In experiments on MgSiO3 (enstatite, Pbca), the band gap is 8.8 eV (300 K, normal-incidence specular reflectance). According to DFT (LDA), bridgmanite (MgSiO3) (space group #62) has a calculated largest E_g near the Fermi energy of 5.614 eV and a calculated gap between the highest occupied and lowest unoccupied levels of 5.614 eV. At the PW91 level, Hf3ZrSn4S16 (space group P2/m) shows a direction-averaged hole mass m_h (harmonic mean) of 0.695 m0. At the DFT (PBE) level, the (11-20) surface of Al2CS (space group R3m) (8.6 Å film) shows an electron affinity (EA) of 3.98 eV. At the rev-vdW-DF2 level, a (100)-oriented surface of Ta3Hf2 (space group #12) (6.9 Å thin film) shows an electron work function of 3.48 eV.